Simulation summary

TiZr2S3Se3 [P3m1] / HSE06+D3(BJ) / compression modulus 46 GPa
Li5Cd4 [P-3m1] / MACE-MPA-0 (machine-learned potential) / compression modulus 28 GPa
Se2F [C2/m] / PET-MAD-S 1.6+D3(BJ) (machine-learned potential) / compression modulus 29 GPa
RbRhTe2 [P-3m1] / PET-MAD-S 1.6 (machine-learned potential) / compression modulus 45 GPa
Ir7Sn [Fm-3m] / GGA-PBEsol / compression modulus 337 GPa
AgCdPO4 [I-4] / GGA-PBEsol / compression modulus 65 GPa
La5In [P4/mmm] / r²SCAN / compression modulus 26 GPa
La2PTe [P4/mmm] / GGA-PBEsol / compression modulus 71 GPa
RhGa2 [I4/mcm] / PET-OMAD-S (machine-learned potential) / compression modulus 100 GPa
Ni6Zn2N [P4/mmm] / SevenNet-0 (machine-learned potential) / compression modulus 190 GPa
Mg2HfZn3 [P4/mmm] / GGA-PBEsol / compression modulus 73 GPa
PdNi2InSb [P3m1] / MACE-MPA-0 (machine-learned potential) / compression modulus 111 GPa
Ti8MgCd3 [C2/m] / r²SCAN / compression modulus 93 GPa
AlB4N5 [I-4m2] / PET-MAD-S 1.6 (machine-learned potential) / compression modulus 317 GPa
MgPbP2 [I-42d] / GGA-PBEsol / compression modulus 53 GPa
ordered Al0.5Ga0.5Te0.25Se0.5S0.25 [Pm] / HSE06+D3(BJ) / compression modulus 35 GPa